DFT results

At the ωB97M-V//r2SCAN+rVV10 level, the reaction Hf(acnac)2* + 2 F* → Hf vacancy + HfF2(acnac)2(g) (acnac = 4-iminopent-2-en-2-olate) at a top Hf atom (originally bonded to 6 F; already out on the surface, 6.3 Å from its lattice site) on fluorinated ($\bar{1}$11)-oriented slab of monoclinic HfO$_2$ with 18.3 × 10¹⁴ fluorine atoms per cm² (restructured surface, 1.31 nm² supercell) (remark: not checked against measurements; the surface has many rebuilt forms, and lower ones may exist; the surface is metastable, as it has a lower form) shows an energy cost of releasing the etch product from the surface into the gas phase of 4.03 eV.
According to r2SCAN+rVV10, the reaction Sc(CF3COO)3* → Sc vacancy + Sc(CF3COO)3(g) at a top Sc atom (originally bonded to 5 F) on (100) ScF$_3$ at the fivefold site (simulation cell with a 1.62 nm² cross-section parallel to the surface) (remark: not checked against measurements; a state may be metastable; includes a rearrangement of the surface; the vacancy's form may be peculiar to r2SCAN+rVV10) has an energy cost of releasing the etch product from the surface into the gas phase of 6.12 eV.
At the RPBE//r2SCAN+rVV10 level, the reaction Ga(acnac)2* + F* → Ga vacancy + GaF(acnac)2(g) (acnac = 4-iminopent-2-en-2-olate) at a top Ga atom (originally bonded to 5 F) on (01$\bar{1}$2) GaF$_3$ at the fivefold site (simulation cell with a 2.01 nm² cross-section parallel to the surface) (remark: not checked against measurements; a state may be metastable) shows an energy cost of releasing the etch product from the surface into the gas phase of -0.21 eV.
At the HSE06-D3(BJ)//r2SCAN+rVV10 level, the reaction Sn(NH2)4* → Sn vacancy + Sn(NH2)4(g) at a top Sn atom (originally bonded to 6 F) on SnF4(001) (1.65 nm² cell) (remark: not checked against measurements; a state may be metastable) shows an energy cost of releasing the etch product from the surface into the gas phase of 5.91 eV.